DFT results

- SSe5Sn3, Cl_Se defect (site 4 of 5) in a sheet, 1 in every 15 substituted: r2SCAN work function 5.19 eV